## WMo<sub>7</sub>N<sub>8</sub> (P-6m2), ε<sub>biax</sub> = +1.6% in the (0001) plane, all other strains zero
PET-OMat-S (machine-learned potential) results
elastic strain energy: 12.74 meV atom⁻¹
average in-plane stress (tensile positive): 12.12 GPa

## alpha-Ti, +1.6% isotropic strain within the (0001) plane
PBEsol results
remark: without LO-TO splitting
maximum zone-center phonon frequency (no LO-TO splitting): 209 cm-1

## rhombohedral Sb2Se3 (R-3m)
vdW-DF-cx results
min. optical phonon freq. at Γ (imag. as negative): 57.28 cm-1

## NbZr<sub>2</sub>O<sub>6</sub> (P-3m1)
PET-OMat-S (machine-learned potential) results
average volume per atom: 11.0 A^3/atom